First-principles data

r2SCAN+rVV10 run on 2L-TiGeTe finished: normal stiffness = 37.1 GPa/nm, shear stiffness = 34.4 GPa/nm, gap between the layers' outermost nuclei = 2.99 Å
r2SCAN+rVV10 run on bilayer NbPdTe5 finished: normal stiffness = 48.7 GPa/nm, shear stiffness = 11.1 GPa/nm, gap between the layers' outermost nuclei = 2.32 Å
r2SCAN+rVV10 run on 2L-PtTe₂ finished: normal stiffness = 91.4 GPa/nm, shear stiffness = 64.1 GPa/nm, gap between the layers' outermost nuclei = 2.61 Å
r2SCAN+rVV10 run on bilayer MgCl2 (remark: this method failed a lab check: normal stiffness) finished: normal stiffness = 41.9 GPa/nm